Calculated properties

With HSE06 on r²SCAN geometries, we obtain for F-43m GaAs containing 6.9×10²⁰ cm⁻³ of C_Ga defects (3.12% of Ga sites) (periodic charge-neutral doping, pristine r2SCAN lattice constants, SOC not included) (remark: not checked against measurements; its carriers are neither clearly free nor bound) a doping-induced valence band edge shift (aligned at the host cores) of -0.026 eV, a Bloch character retained by the valence band edge of 97 % and a projection of the VBM state onto C of 0.6 %.
With LAK on r²SCAN geometries, we obtain for P-substituted 4H-SiC (P63mc, dopant concentration 3.8×10²⁰ cm⁻³, 0.781% of C positions) (uncharged dopants in a regular array, each on a quasi-cubic site next to 4 silicon atoms, r2SCAN lattice as before doping, 3m symmetry at the dopant, SOC ignored) (remark: not checked against measurements; another form is close in energy, and other methods may prefer it) a doping-induced valence band edge shift (aligned at the host cores) of -0.004 eV, a Bloch character retained by the valence band edge of 99 %, a projection of the VBM state onto P of 0.6 %, a CBM shift upon doping, with host-core alignment of -0.054 eV, a spectral weight retained by the conduction band edge of 88 % and a P contribution to the conduction band minimum of 1.5 %.
With TASK on r²SCAN geometries, we obtain for F-43m SiGe containing 7.3×10²⁰ cm⁻³ of Ga_Si defects (3.12% of Si sites) (ordered alloy, periodically repeated neutral dopants, lattice constants fixed at the undoped r2SCAN values, no SOC) (remark: not checked against measurements) a doping-induced valence band edge shift (aligned at the host cores) of 0.121 eV, a Bloch character retained by the valence band edge of 97 %, a projection of the VBM state onto Ga of 3.3 %, a CBM shift upon doping, with host-core alignment of 0.063 eV, a spectral weight retained by the conduction band edge of 99 % and a Ga contribution to the conduction band minimum of 0.9 %.
With TASK on r²SCAN geometries, we obtain for F-43m SiGe containing 2.2×10²⁰ cm⁻³ of Al_Si defects (0.926% of Si sites) (ordered alloy, periodically repeated neutral dopants, lattice constants fixed at the undoped r2SCAN values, no SOC) (remark: not checked against measurements) a doping-induced valence band edge shift (aligned at the host cores) of 0.039 eV, a Bloch character retained by the valence band edge of 98 %, a projection of the VBM state onto Al of 0.7 %, a CBM shift upon doping, with host-core alignment of 0.017 eV, a spectral weight retained by the conduction band edge of 99 % and an Al contribution to the conduction band minimum of 0.2 %.
With r²SCAN, we obtain for ZnO:F (P6₃mc) with [F] = 5.9×10²⁰ cm⁻³ (1.39% of O sites) (periodic charge-neutral doping, pristine r2SCAN lattice constants, SOC not included) (remark: not checked against measurements) a doping-induced valence band edge shift (aligned at the host cores) of -0.016 eV, a Bloch character retained by the valence band edge of 97 %, a projection of the VBM state onto F of 0.0 %, a CBM shift upon doping, with host-core alignment of -0.044 eV, a spectral weight retained by the conduction band edge of 99 % and a F contribution to the conduction band minimum of 0.3 %.
Calculations on SiGe (F-43m) with In on 0.926% of the Ge sites (2.2×10²⁰ cm⁻³) (ordered alloy, periodic array of neutral dopants, at the undoped r2SCAN lattice, no spin-orbit coupling) with TASK on r²SCAN geometries (remark: not checked against measurements) yield a doping-induced valence band edge shift (aligned at the host cores) of 0.069 eV, a Bloch character retained by the valence band edge of 93 %, a projection of the VBM state onto In of 2.7 %, a CBM shift upon doping, with host-core alignment of 0.017 eV, a spectral weight retained by the conduction band edge of 99 % and an In contribution to the conduction band minimum of 0.3 %.
Calculations on F-43m SiGe containing 3.7×10²⁰ cm⁻³ of Sn_Ge defects (1.56% of Ge sites) (ordered alloy, periodically repeated neutral dopants, lattice constants fixed at the undoped r2SCAN values, no SOC) with HSE06 on r²SCAN geometries (remark: not checked against measurements) yield a doping-induced valence band edge shift (aligned at the host cores) of 0.013 eV, a Bloch character retained by the valence band edge of 99 %, a projection of the VBM state onto Sn of 1.7 %, a CBM shift upon doping, with host-core alignment of 0.001 eV, a spectral weight retained by the conduction band edge of 100 % and a Sn contribution to the conduction band minimum of 0.9 %.
Calculations on F-43m SiGe containing 7.3×10²⁰ cm⁻³ of Tl_Si defects (3.12% of Si sites) (ordered alloy, periodically repeated neutral dopants, lattice constants fixed at the undoped r2SCAN values, no SOC) with LAK on r²SCAN geometries (remark: not checked against measurements) yield a doping-induced valence band edge shift (aligned at the host cores) of 0.245 eV, a Bloch character retained by the valence band edge of 80 %, a projection of the VBM state onto Tl of 7.9 %, a CBM shift upon doping, with host-core alignment of 0.050 eV, a spectral weight retained by the conduction band edge of 97 % and a Tl contribution to the conduction band minimum of 1.2 %.
With LAK on r²SCAN geometries, we obtain for 3C-SiC (F-43m) containing 1.8×10²¹ cm⁻³ of substitutional Sn_Si (3.7% of the Si sublattice) (periodic charge-neutral doping, pristine r2SCAN lattice constants, SOC not included) (remark: not checked against measurements) a doping-induced valence band edge shift (aligned at the host cores) of 0.074 eV, a Bloch character retained by the valence band edge of 86 %, a projection of the VBM state onto Sn of 6.3 %, a CBM shift upon doping, with host-core alignment of 0.003 eV, a spectral weight retained by the conduction band edge of 98 % and a Sn contribution to the conduction band minimum of 4.9 %.
Calculations on In-doped Si₃Ge (P-4m2, 2.08% of Si sites substituted, 7.5×10²⁰ cm⁻³) (ordered alloy, periodic array of neutral dopants, site beside 2 Si and 2 Ge, at the undoped r2SCAN lattice, site symmetry mm2, no spin-orbit coupling) with r²SCAN (remark: not checked against measurements; another form is close in energy, and other methods may prefer it) yield a doping-induced valence band edge shift (aligned at the host cores) of 0.151 eV, a Bloch character retained by the valence band edge of 90 %, a projection of the VBM state onto In of 5.3 %, a CBM shift upon doping, with host-core alignment of 0.044 eV, a spectral weight retained by the conduction band edge of 97 % and an In contribution to the conduction band minimum of 1.2 %.
Calculations on SnO₂ (P42/mnm) doped on the Sn site at an atomic ratio Mo/(Mo + Sn) = 3.12% (8.6×10²⁰ cm⁻³) (periodic charge-neutral doping, pristine r2SCAN lattice constants, SOC not included) with TASK on r²SCAN geometries (remark: not checked against measurements) yield a doping-induced valence band edge shift (aligned at the host cores) of 0.003 eV, a Bloch character retained by the valence band edge of 100 %, a projection of the VBM state onto Mo of 0.0 %, a VBM exchange splitting ΔEex (minority − majority) of -0.002 eV, a CBM shift upon doping, with host-core alignment of 0.106 eV and a spectral weight retained by the conduction band edge of 97 %.
Calculations on F-43m InP containing 6.1×10²⁰ cm⁻³ of C_P defects (3.12% of P sites) (periodically arranged neutral impurities, cell dimensions from r2SCAN+rVV10 for the undoped crystal, no spin-orbit interaction) with HSE06 on r²SCAN geometries (remark: not checked against measurements) yield a doping-induced valence band edge shift (aligned at the host cores) of 0.065 eV, a Bloch character retained by the valence band edge of 99 %, a projection of the VBM state onto C of 2.6 %, a CBM shift upon doping, with host-core alignment of -0.059 eV, a spectral weight retained by the conduction band edge of 97 % and a C contribution to the conduction band minimum of 2.4 %.
Calculations on 0.781 at.% Sn-substituted Si (Fd-3m, impurity density 3.9×10²⁰ cm⁻³) (periodic charge-neutral doping, pristine r2SCAN lattice constants, SOC not included) with r²SCAN (remark: not checked against measurements) yield a doping-induced valence band edge shift (aligned at the host cores) of 0.021 eV, a Bloch character retained by the valence band edge of 98 %, a projection of the VBM state onto Sn of 2.6 %, a CBM shift upon doping, with host-core alignment of 0.000 eV, a spectral weight retained by the conduction band edge of 99 % and a Sn contribution to the conduction band minimum of 1.0 %.
Calculations on 1.85 at.% P-substituted Ge (Fd-3m, impurity density 8.1×10²⁰ cm⁻³) (periodically repeated neutral dopants, lattice constants fixed at the undoped r2SCAN values, no SOC, L-point conduction band edge) with LAK on r²SCAN geometries (remark: not checked against measurements) yield a doping-induced valence band edge shift (aligned at the host cores) of -0.070 eV, a Bloch character retained by the valence band edge of 98 %, a projection of the VBM state onto P of 1.2 %, a CBM shift upon doping, with host-core alignment of -0.149 eV, a spectral weight retained by the conduction band edge of 88 % and a P contribution to the conduction band minimum of 6.5 %.
With LAK on r²SCAN geometries, we obtain for 0.781 at.% Ga-substituted Ge (Fd-3m, impurity density 3.4×10²⁰ cm⁻³) (periodically repeated neutral dopants, lattice constants fixed at the undoped r2SCAN values, no SOC, L-point conduction band edge) (remark: not checked against measurements) a doping-induced valence band edge shift (aligned at the host cores) of 0.055 eV, a Bloch character retained by the valence band edge of 98 %, a projection of the VBM state onto Ga of 1.6 %, a CBM shift upon doping, with host-core alignment of 0.028 eV, a spectral weight retained by the conduction band edge of 98 % and a Ga contribution to the conduction band minimum of 0.2 %.
With TASK on r²SCAN geometries, we obtain for SnO2 (P42/mnm) with F on 3.12% of the O sites (1.7×10²¹ cm⁻³) (periodic array of neutral dopants, at the undoped r2SCAN lattice, no spin-orbit coupling) (remark: not checked against measurements) a doping-induced valence band edge shift (aligned at the host cores) of -0.076 eV, a Bloch character retained by the valence band edge of 95 %, a projection of the VBM state onto F of 0.2 %, a CBM shift upon doping, with host-core alignment of -0.168 eV, a spectral weight retained by the conduction band edge of 99 % and a F contribution to the conduction band minimum of 0.7 %.
With r²SCAN on r²SCAN+rVV10 geometries, we obtain for 2H-phase WS₂ (P63/mmc) with 1.56% N-for-S substitution (dopant concentration 5.7×10²⁰ cm⁻³) (layered bulk, neutral dopants in a periodic supercell, undoped r2SCAN+rVV10 lattice parameters, without SOC) (remark: not checked against measurements) a doping-induced valence band edge shift (aligned at the host cores) of 0.137 eV, a Bloch character retained by the valence band edge of 86 %, a projection of the VBM state onto N of 4.1 %, a CBM shift upon doping, with host-core alignment of 0.049 eV, a spectral weight retained by the conduction band edge of 96 % and a N contribution to the conduction band minimum of 0.2 %.
Calculations on SnO2 (P42/mnm) with W on 6.25% of the Sn sites (1.7×10²¹ cm⁻³) (periodic array of neutral dopants, at the undoped r2SCAN lattice, no spin-orbit coupling) with HSE06 on r²SCAN geometries (remark: not checked against measurements; dopant states pin the Fermi level, so the carrier count is an estimate) yield a doping-induced valence band edge shift (aligned at the host cores) of 0.043 eV, a Bloch character retained by the valence band edge of 98 %, a projection of the VBM state onto W of 0.0 %, a VBM exchange splitting ΔEex (minority − majority) of 0.017 eV, a CBM shift upon doping, with host-core alignment of 0.210 eV and a spectral weight retained by the conduction band edge of 88 %.
Calculations on 2H-phase MoSe₂ (P63/mmc) with 3.12% Ta-for-Mo substitution (dopant concentration 5.0×10²⁰ cm⁻³) (layered bulk, neutral dopants in a periodic supercell, undoped r2SCAN+rVV10 lattice parameters, without SOC) with TASK on r²SCAN+rVV10 geometries (remark: not checked against measurements) yield a doping-induced valence band edge shift (aligned at the host cores) of 0.061 eV, a Bloch character retained by the valence band edge of 95 %, a projection of the VBM state onto Ta of 2.7 %, a CBM shift upon doping, with host-core alignment of 0.024 eV, a spectral weight retained by the conduction band edge of 97 % and a Ta contribution to the conduction band minimum of 0.3 %.
Calculations on Cl-substituted β-Ga₂O₃ (C2/m, Cl on O sites, Cl/(Cl+O) = 5.56 at.%, 3.2×10²¹ cm⁻³) (periodic array of neutral dopants, site beside 3 Ga (1 of them tetrahedral), at the undoped r2SCAN lattice, no spin-orbit coupling) with HSE06 on r²SCAN geometries (remark: not checked against measurements) yield a doping-induced valence band edge shift (aligned at the host cores) of 0.024 eV, a Bloch character retained by the valence band edge of 87 %, a projection of the VBM state onto Cl of 9.1 %, a CBM shift upon doping, with host-core alignment of -0.276 eV, a spectral weight retained by the conduction band edge of 94 % and a Cl contribution to the conduction band minimum of 2.1 %.
With r²SCAN on r²SCAN+rVV10 geometries, we obtain for 2H-phase MoTe₂ (P63/mmc) with 12.5% substitution of Ta for Mo (dopant density 1.6×10²¹ cm⁻³) (layered bulk, neutral dopants in a periodic supercell, undoped r2SCAN+rVV10 lattice parameters, without SOC) (remark: not checked against measurements) a doping-induced valence band edge shift (aligned at the host cores) of 0.137 eV, a Bloch character retained by the valence band edge of 93 %, a projection of the VBM state onto Ta of 7.8 %, a CBM shift upon doping, with host-core alignment of 0.088 eV, a spectral weight retained by the conduction band edge of 92 % and a Ta contribution to the conduction band minimum of 2.9 %.
Calculations on In₂O₃ in the Ia-3 structure with 3.12% substitution of In by Nb (9.5×10²⁰ cm⁻³) (r2SCAN cell dimensions of the dopant-free crystal, periodic neutral dopants on 6-coordinate sites with O ligands, local point group 2, spin-orbit effects excluded) with TASK on r²SCAN geometries (remark: not checked against measurements; another form is close in energy, and other methods may prefer it; its carriers are neither clearly free nor bound) yield a doping-induced valence band edge shift (aligned at the host cores) of -0.081 eV, a Bloch character retained by the valence band edge of 90 %, a projection of the VBM state onto Nb of 0.0 %, a CBM shift upon doping, with host-core alignment of -0.053 eV, a spectral weight retained by the conduction band edge of 98 % and a Nb contribution to the conduction band minimum of 0.5 %.
Calculations on SiGe (F-43m) with N on 6.25% of the Si sites (1.5×10²¹ cm⁻³) (ordered alloy, periodic array of neutral dopants, at the undoped r2SCAN lattice, no spin-orbit coupling) with LAK on r²SCAN geometries (remark: not checked against measurements) yield a doping-induced valence band edge shift (aligned at the host cores) of -0.102 eV, a Bloch character retained by the valence band edge of 88 %, a projection of the VBM state onto N of 3.4 % and a VBM exchange splitting ΔEex (minority − majority) of 0.009 eV.
With TASK on r²SCAN geometries, we obtain for In2O3 (Ia-3) with F on 4.17% of the O sites (1.9×10²¹ cm⁻³) (periodic array of neutral dopants, at the undoped r2SCAN lattice, no spin-orbit coupling) (remark: not checked against measurements) a doping-induced valence band edge shift (aligned at the host cores) of -0.053 eV, a Bloch character retained by the valence band edge of 96 %, a projection of the VBM state onto F of 0.1 %, a CBM shift upon doping, with host-core alignment of -0.186 eV, a spectral weight retained by the conduction band edge of 99 % and a F contribution to the conduction band minimum of 0.7 %.